We ran r2SCAN+rVV10 on cubic rocksalt (B1) Ga0.75Sc0.25N with 8.33% lanthanum substitution on the cation sublattice (fully relaxed Ga32Sc12La4N48 supercell, one special quasi-random structure) and found that its CN_eff(Ga) is 4.4, its mean bond length around Ga is 2.044 angstrom, its CN_eff(Sc) is 5.3, its mean bond length around Sc is 2.208 angstrom, its CN_eff(La) is 5.5 and its mean bond length around La is 2.463 angstrom.
We ran r2SCAN+rVV10 on layered hexagonal (held flat) GaN with Sc on 50% of the cation sites, with the dopants filling whole columns along c (stress-free, Ga24Sc24N48 cell) and found that its CN_eff(Ga) is 4.3, its mean bond length around Ga is 2.023 angstrom, its CN_eff(Sc) is 4.8, its mean bond length around Sc is 2.138 angstrom, its CN_eff(N) is 4.5 and its mean bond length around N is 2.078 angstrom.
When layered hexagonal GaN co-doped with 16.7 cat% Zn and 16.7 cat% Hf, held flat (fully relaxed Ga32Zn8Hf8N48 supercell, one special quasi-random structure) is calculated with r2SCAN+rVV10, the CN_eff(Ga) is 3.7, the mean bond length around Ga is 1.963 angstrom, the CN_eff(Zn) is 3.7, the mean bond length around Zn is 2.038 angstrom, the CN_eff(Hf) is 4.4 and the mean bond length around Hf is 2.085 angstrom.
We ran r2SCAN+rVV10 on wz-GaN with a cation-site Sb concentration of 33.3% (fully relaxed Ga32Sb16N48 supercell, one special quasi-random structure) and found that its CN_eff(Ga) is 3.9, its mean bond length around Ga is 1.972 angstrom, its CN_eff(Sb) is 3.2, its mean bond length around Sb is 2.126 angstrom, its CN_eff(N) is 3.6 and its mean bond length around N is 1.999 angstrom.